When tetragonal B4 Fe1 Mn1 Mo4 (P4/m, tetragonal) is calculated with GGA-PBE, the density of states within about 0.2 eV of the Fermi level is 0.455 states/eV per atom, the spin polarisation near the Fermi level is -17.91 % and the largest spin moment on one atom is 1.923 μB.

We ran PET-MAD-S 1.6+D3(BJ) (machine-learned potential) on trigonal Cd1 S1 Se1 Zn1 (P3m1, trigonal) and found that its formation energy is -0.85 eV/atom.

We ran PET-OMat-S (machine-learned potential) on trigonal C4 Ti5 V1 (P-3m1, trigonal) and found that its lowest optical phonon at the zone centre (negative if imaginary) is -47.27 cm⁻¹.

We ran LDA on hexagonal In1 Mo3 Te3 (P6₃/m, hexagonal) and found that its shear modulus (Hill average) is 28.02 GPa, its Young's modulus (Hill average) is 70.00 GPa, its elastic constant C11 is 53.73 GPa, its elastic constant C12 is 21.73 GPa, its elastic constant C13 is 32.48 GPa and its elastic constant C33 is 217.8 GPa.

When orthorhombic Ta1 W1 (Cmmm, orthorhombic) is calculated with rev-vdW-DF2, the density of states within about 0.2 eV of the Fermi level is 0.741 states/eV per atom and the mean Fermi velocity is 6.444 10⁵ m/s.

When a 2D sheet of Re1 S4 Ti1 is calculated with LDA, the density of states within about 0.2 eV of the Fermi level is 0.316 states/eV per atom.

When rhombohedral Ge1 Hf1 N8 Si4 (R3m, rhombohedral) ((10-10) plane strained biaxially by -3%) is calculated with GFN1-xTB (tight binding) (remark: doubtful), the electron effective mass is 2.21 m_e.

When HfTi3O8 (C2/m) (+3% uniaxial strain along [010]) is calculated with GGA-PBEsol (remark: doubtful), the electron effective mass is 0.92 m_e.